First-principles data

With r2SCAN+D3(BJ), we obtain for C6H2F4O2 [P21/c, No. 14] (+2% (010) biaxial strain) (remark: doubtful) a directional harmonic mean hole mass ⟨1/mh*⟩⁻¹ of 8.147 mₑ. Calculations on Rb2K2CdP2 [R-3m] with PBEsol yield an elastic constant C13 of 6.81 GPa, an elastic constant C33 of 39.67 GPa, an elastic constant C44 of 5.55 GPa, a νH of 0.291, a longitudinal wave velocity of the polycrystalline aggregate of 3.143 km/s and a transverse wave speed cT in a polycrystalline solid of 1.707 km/s. Calculations on Ag2CoAl3 [P3m1, No. 156] with WC yield a magnetic moment per atom of 0.16 μ_B/atom. With r2SCAN+D3(BJ), we obtain for Mo2S2SeTe [P3m1, No. 156] (-2% (0001) biaxial strain) a directional harmonic mean hole mass ⟨1/mh*⟩⁻¹ of 1.231 mₑ, a strain energy per atom of 12.76 meV/atom and a mean in-plane stress σ∥ (positive = tensile) of -5.090 GPa.